Computed values

formula; space group; case; expt.; method; remark; specific surface energy [J m-2]
scheelite lutetium vanadate(001) surface; -; 11.0 Å thick film; -; r2SCAN; -; 0.86
LiRbS(100) surface; P4/nmm; 13.1 Å thick film; -; PBE; doubtful: it includes the strain energy of another functional's geometry; 0.34
ditantalum carbide(11-20) surface; R-3m; 4.6 Å thick film; -; PBE; doubtful: it includes the strain energy of another functional's geometry; 3.36
Ru₂RbGe₂(010) surface; Fddd; 8.0 Å thick film; -; PBE; -; 1.13
Al₂La₂I(11-20) surface; P6₃/mmc; 4.4 Å thick film; -; r2SCAN+SOC; doubtful: it includes the strain energy of another functional's geometry; 0.93
MnBi; P63/mmc; (11-20) surface, 4.3 Å film; -; MACE-MPA-0 (machine-learned potential); -; 0.63
AuNiPdSn; P3m1; (11-20) surface, 8.0 Å film; -; r2SCAN; doubtful: it includes the strain energy of another functional's geometry; 1.10
CdRh₂La₂(100) surface; P4/mbm; 11.4 Å thick film; -; MACE-MPA-0 (machine-learned potential); -; 0.88
hafnium(IV) oxide(010) surface; P2₁2₁2; 10.3 Å thick film; -; PET-MAD-S 1.6 (machine-learned potential); -; 3.05
TiZrSr₂O₆(100) surface; I4/m; 5.6 Å thick film; -; PBEsol; -; 0.99
face-centered cubic nickel(111) surface; -; 8.0 Å thick film; Ni (Fm-3m): mean surface energy 1.94 J/m² (at melting point, in vacuum, zero creep); ADP (force field); -; 2.00
Si₅C(100) surface; Imm2; 7.1 Å thick film; -; PBEsol; -; 1.41
Bi₃Pt₂Sb(0001) surface; R-3; 4.0 Å thick film; -; r2SCAN; doubtful: it includes the strain energy of another functional's geometry; 0.41
PdTiSi₂(010) surface; Pmc2₁; 14.3 Å thick film; -; optB88-vdW; doubtful: it includes the strain energy of another functional's geometry; 1.52
2H delafossite copper indium oxide(11-20) surface; -; 6.7 Å thick film; -; LDA+U; doubtful: it includes the strain energy of another functional's geometry; 1.21
wurtzite boron monophosphide(10-10) surface; -; 16.5 Å thick film; -; PET-OMAD-S (machine-learned potential); -; 1.74
BiInAg(010) surface; Imm2; 4.2 Å thick film; -; PBEsol; -; 0.51
orthorhombic tridymite (silicon(IV) oxide); C222₁; (110) slab, 4.4 Å thick film; SiO2 (amorphous): mean surface energy 0.27 J/m² (surface enthalpy); PBEsol; doubtful: it includes the strain energy of another functional's geometry; 0.56
Pt₂GeSi(100) surface; Pmn2₁; 5.4 Å thick film; -; r2SCAN; -; 1.39
InN; F-43m; (110) surface, 7.1 Å film; -; MACE-MPA-0 (machine-learned potential); -; 1.27
Ta2NbC3; P-3m1; (10-10) surface, 5.4 Å film; -; PBE; doubtful: it includes the strain energy of another functional's geometry; 3.43
B2 PdMn(110) surface; -; 17.4 Å thick film; -; SevenNet-0 (machine-learned potential); not the ground state; 1.08
wurtzite zinc monoxide(10-10) surface; P6₃mc; 11.2 Å thick film; -; PBEsol; -; 1.00
Zn₂Mg₃O₅(010) surface; Immm; 4.3 Å thick film; -; r2SCAN; -; 0.98